Crystal	Space group	Case	Theory	Remark	net magnetic moment μ [Bohr magnetons per atom]
RbKMn2Cl6	Cmmm	-	DFT (LDA)	-	1.00
EuSnF7	P21	(001) surface, 8.1 Å film	DFT-PBEsol	-	0.67
Ba6Ru2N6O	R-3	-	DFT-PBEsol	-	0.13
VIrCuGa(110) slab	F-43m	10.5 Å thick film	DFT-PBEsol	-	0.17
IrNi5	Amm2	-	TPSS	-	0.63
TaTi3Cu6Ga2	Cm	-	vdW-DF-C09	-	0.16
ScTi4In5	P4/mmm	-	r²SCAN+D3(BJ)	doubtful	0.14
CoPt3(100) slab	I4/mmm	3.8 Å thick film	WC	-	0.77
Mo2NbVSe8	Pmm2	-	DFT-r2SCAN	-	0.11
MnSi2(001) slab	I4/mmm	14.6 Å thick film	DFT (LDA)	-	0.14
AlB2-type TbB2	-	-	DFT-HSE06	-	2.13
NiGeO3(0001) slab	R-3	4.5 Å thick film	vdW-DF-cx	-	0.40
BaSrCuGe	-	(11-20)-oriented slab, thickness: approx. 9 Å, indexing: ordered cell, substitution: La for outermost Ba	DFT-HSE06	-	0.12
MnFeB3	Cmcm	(001) surface, 10.3 Å film	DFT-r2SCAN	-	0.82
MnGa12	Im-3	-	DFT-HSE06	-	0.23
rhombohedral PrAlO3	-	-	DFT-HSE06	-	0.40
RaRhF6	R-3m	-	DFT-PBEsol	-	0.12
MoCoNi	P3m1	-	rev-vdW-DF2+SOC	-	0.26
NiS6F2	C2/m	two-dimensional crystal, 2L	r²SCAN+rVV10	not the ground state	0.22
Fe2PtPd	P4/mmm	-	DFT-HSE06	-	1.81
PtNiF2	R-3m	-	DFT-r2SCAN	doubtful	0.62
Fe5B2	Cmmm	-	DFT-HSE06	-	1.89
Co3NiCu3(100) slab	I4mm	3.7 Å thick film	DFT-PBEsol	-	0.87
Fe3Pt4Ni2	C2/m	-	r²SCAN+rVV10	-	1.40
γ-MnO2(001) slab	C2/m	10.5 Å thick film	DFT-r2SCAN	not the ground state	1.00
NiAu	-	(001)-oriented slab, ~14 Å thick, outermost Au replaced by Ag	DFT-PBEsol	-	0.22
MnPd3Pt2	C2	-	PBEsol+SOC	not the ground state	0.76
NbFeSe2	P2_1/c	-	DFT (LDA)	-	0.46
FeRh2Al3	P4/mmm	(101) surface, 8.3 Å film	v2-sregTM	-	0.17
Rh2Co3	I4/mmm	(101) surface, 5.1 Å film	DFT-PBEsol	-	1.29
CoPtNiAl	R3m	(11-20) surface, 4.0 Å film	DFT-HSE06	-	0.74
CoNi4(10-11) slab	R-3m	4.2 Å thick film	DFT-r2SCAN	-	1.03